DFT results

When the reaction C2H4(g) → C2H4* (addition to dangling bonds; one C atom bonds to each site) at the two atoms of one dimer (bare Si and bare Si) on otherwise Cl-covered Si(001)-2×1 (2.36 nm² cell) is calculated with HSE06-D3(BJ)//r2SCAN+rVV10 with a ωB97M-V cluster correction (remark: not checked against measurements), the binding energy of the reactant to the surface (negative if bound) is -0.98 eV and the final-state energy referenced to the separated reactants is -2.65 eV.